First-principles data

beta-MoSi2 (P6222), H on Si's site by DD-RSH-CAM (remark: this charge state isn't settled) -> distance from the H atom to its nearest neighbour, Mo (charge -3) 1.88 Å, displacement of the H atom from the lattice site (charge -3) 1.10 Å
rhombohedral moly disulfide, substitutional H on the S site, site 3a, first coordination shell 3 × Mo, average site–Mo distance 2.40 Å by hybrid DFT (HSE06) -> distance from the H atom to its nearest neighbour, Mo (charge +1) 2.06 Å, displacement of the H atom from the lattice site (charge +1) 0.54 Å, distance from the H atom to its nearest neighbour, Mo (charge 0) 2.03 Å, displacement of the H atom from the lattice site (charge 0) 0.60 Å
2H-molybdenum(IV) telluride (P6_3/mmc, hexagonal), substitutional H on the Te site by hybrid DFT (HSE06) -> distance from the H atom to its nearest neighbour, Mo (charge +1) 2.09 Å, displacement of the H atom from the lattice site (charge +1) 0.91 Å, distance from the H atom to its nearest neighbour, Mo (charge 0) 1.91 Å, displacement of the H atom from the lattice site (charge 0) 1.06 Å, distance from the H atom to its nearest neighbour, Mo (charge -1) 1.95 Å, displacement of the H atom from the lattice site (charge -1) 1.04 Å